Computed values

tetragonal ZnMoZrHf (P4mm), (1 1 0)-oriented surface, 11.9 Å thick layer; WC; work function: 4.34 eV
Fr2Se3 (Cmc21); PBEsol (remark: without LO-TO splitting); highest zone-center phonon frequency: 242 cm-1
InSiTe3 (C2/m); LDA (remark: doubtful: it includes the strain energy of another functional's geometry); formation energy: -0.16 eV/atom
trigonal Ta$_{2}$CSeTe (P3m1), nanosheet, layer number N = 1; r²SCAN+D3(BJ); density of states within about 0.2 eV of the Fermi level: 0.186 states/eV per atom
tetragonal TiHf$_{2}$O$_{6}$ (P4$_{2}$/mnm), (0 0 1)-oriented surface, 4.7 Å thick layer; HSE06; mean distance to the nearest neighbour: 1.970 Å; distance between the film's outermost nuclei: 2.900 Å; shortest distance between two atoms: 1.959 Å
trigonal Pb$_{6}$S$_{5}$Se (P-3m1), $\mathrm{I_{S}}$ (site 2 of 3), substituted fraction x = 1/15; N12 (remark: doubtful: it includes the strain energy of another functional's geometry); substitution energy: 0.79 eV
PbCdSnTe3 (Imm2); PBEsol; formation energy: -0.30 eV/atom
rhombohedral Ir$_{4}$Ru (R-3m); r²SCAN; lattice constant a: 2.707 Å; lattice constant c: 33.26 Å; density: 20.54 g/cm³; mean distance to the nearest neighbour: 2.693 Å; shortest distance between two atoms: 2.684 Å
A15 Mo3Al (Pm-3n), Ti substituting for Al, 1 in 8; r²SCAN; density of states within about 0.4 eV of the Fermi level: 0.447 states/eV per atom
RbKZnGe (Amm2), neutral Ge vacancy (site 1 of 2), 32-atom cell, from the pure elements; r²SCAN+rVV10; formation energy: 2.26 eV
hexagonal MoSnTe$_{4}$ (P-6m2), neutral $\mathrm{Sn_{Te}}$ (next to 3 Sn), 24-atom simulation cell; LDA (remark: doubtful); density of states within about 0.4 eV of the Fermi level: 0.333 states/eV per atom
trigonal HfSc$_{2}$N$_{3}$ (P-3m1), neutral $\mathrm{C_{i}}$, 24-atom simulation cell; WC; density of states within about 0.4 eV of the Fermi level: 0.195 states/eV per atom